Calculations on Mg2CoCu3O6 in Pm with HSE06 (remark: doubtful: it includes the strain energy of another functional's geometry) yield an alloy formation enthalpy from the Pmmn parent compounds MgCu2O3 and MgCo2O3 of -121.0 meV atom⁻¹.

With PET-OMat-S (machine-learned potential), we obtain for Co3CuMg2O6 in Pm (remark: not the ground state; doubtful: the cell and its end members may not have kept one structure) an alloy formation enthalpy from the Pmmn parent compounds MgCu2O3 and MgCo2O3 of 24.62 meV atom⁻¹.